Calculated properties

[r²SCAN] Ti-Ni compound Ti3Ni (P4/mmm): lattice constant a = 2.983 Å, lattice constant c = 6.794 Å, density = 5.558 g/cm³, mean distance to the nearest neighbour = 2.655 Å, mean distance from Ni to its 12 nearest neighbours = 2.726 Å
[r²SCAN] 3R-AgAlO2, iridium-for-aluminum substitution, 1 in 7: lattice constant a = 2.913 Å, lattice constant c = 18.45 Å, mean distance from the doped site to its 6 nearest neighbours = 2.057 Å, change in volume per atom = 2.753 %
[PBEsol] RuIn3, (100) film, about 7 Å thick, with Pb for the outermost In: mean distance to the nearest neighbour = 2.702 Å, height between the outermost atoms = 6.629 Å, distance from a replaced site to the nearest atom of the rest of the film = 2.716 Å
[LDA] copper bismuth selenide (Cu3BiSe4) (Pmn21), (0 1 0) surface plane, 13.7 Å film (remark: doubtful: it includes the strain energy of another functional's geometry): surface energy = 0.4 J/m2
[HSE06+D3(BJ)] BiSbSeTe2 (Cm): mean electron mass = 0.10 m_e
[PET-MAD-S 1.6 (machine-learned potential)] Pd-Cu-In compound Pd2CuIn (P3m1), (11-20) surface plane, 8.7 Å film: surface energy = 0.7 J/m2
[HSE06] La5Y3S8 (R-3m) (remark: doubtful: it includes the strain energy of another functional's geometry): energy of formation = -2.3 eV/atom
[r²SCAN+SOC] Zr-Ta-Nb compound ZrTa2Nb3 (P4/mmm), (1 1 0) surface plane, 7.0 Å film: density of states within about 0.2 eV of the Fermi level = 1.307 states/eV per atom